Simulation summary

Al on the W site at the tetragonal WSi2(110)/Si-terminated 3C-SiC(111) coincidence interface, areal solute density 1/0.71 nm⁻², commensurate 4:9 surface cells, θ = 0.2°, ε(SiC) = -1.7%, -2.5% / RPBE (remark: the same calculation in r2SCAN missed its lab check; an idealized interface, with no sites tried inside the SiC; includes a transfer of charge that parted faces wouldn't have) / Rice-Wang ΔW_sep per solute, solute retained on the cleaved SiC surface (< 0 embrittling): -1.69 eV
hydroxylated (0001) surface of α-Al2O3 with a bridging OH density of 15.3 nm⁻², C atom (in a molecule with no bond to the surface; bonded to 2 H, C and Si) of intact adsorbed (3-aminopropyl)triethoxysilane, surface coverage 0.73 nm⁻² / r2SCAN on r2SCAN+rVV10 geometries / ground-state Bader charge of C: -0.74 e / Bader charge on core-ionised C, counting the hole's positive charge: -1.41 e / Bader electron gain ΔN of the adsorbate in response to core ionization (overestimates the transferred charge): 0.07